GeSi6C (Amm2)
functional: MVS
density of states within about 0.2 eV of the Fermi energy: 0.050 states/eV per atom

Fe3PtNi4 (C2/m), -1.5% biaxial strain in the (010) plane
functional: GGA-PBEsol
density of states within about 0.2 eV of the Fermi energy: 0.758 states/eV per atom
spin polarization near the Fermi level: -51.10 %
largest on-site spin moment: 2.774 μ_B
strain energy: 4.222 meV per atom
⟨σ_∥⟩ (tension positive): -4.063 GPa

BaSrIn2 (R3m)
functional: GGA-PBEsol
density of states within about 0.2 eV of the Fermi energy: 0.413 states/eV per atom
avg. Fermi velocity v_F: 2.577 10⁵ m/s
Voigt–Reuss–Hill shear modulus: 12.47 GPa
E_Hill: 30.79 GPa
second-order elastic constant C11: 42.13 GPa
second-order elastic constant C12: 18.46 GPa

orthorhombic Na2HgSnS2Te2 (Fmm2)
functional: GGA-PBEsol
density of states within about 0.2 eV of the Fermi energy: 0.096 states/eV per atom

hexagonal Hf6CrSn2 (P-62m)
functional: WC
density of states within about 0.2 eV of the Fermi energy: 0.890 states/eV per atom

ScTiAg4 (P4/mmm)
functional: PBEsol+SOC
density of states within about 0.2 eV of the Fermi energy: 0.456 states/eV per atom
largest on-site spin moment: 0.433 μ_B
largest absolute orbital contribution to an atom's magnetic moment: 0.012 μ_B

cubic CaIn (Pm-3m), fixed CaLi cell
functional: r²SCAN
density of states within about 0.2 eV of the Fermi energy: 0.492 states/eV per atom
avg. Fermi velocity v_F: 9.551 10⁵ m/s
Voigt–Reuss–Hill shear modulus: 14.65 GPa
E_Hill: 35.61 GPa
second-order elastic constant C11: 29.87 GPa
second-order elastic constant C12: 16.39 GPa

orthorhombic Ti2NiPt (Pmm2), under 2 GPa pressure
functional: SOGGA11
density of states within about 0.2 eV of the Fermi energy: 1.127 states/eV per atom
avg. Fermi velocity v_F: 2.612 10⁵ m/s